Calculated properties

monoclinic hafnium(IV) oxide, Mg replacing Hf (Mg_Hf), net spin 1 μB at charge -1 and 0 μB at charge -2
functional: r2SCAN
remark: one charge is never the lowest (negative U); this method missed its lab check
transition level ε(2-/-) measured from the VBM: 0.38 eV
transition level ε(2-/-) measured down from the CBM: 4.20 eV

4H-carborundum (P63mc), Cd replacing C (Cd_C), on the 2b site with 4 Si neighbours at a mean 1.88 Å
functional: HSE06
remark: the host's gap may be too narrow
transition level ε(0/+) measured from the VBM: 1.85 eV
transition level ε(0/+) measured down from the CBM: 1.29 eV
transition level ε(-/0) measured from the VBM: 2.60 eV
transition level ε(-/0) measured down from the CBM: 0.54 eV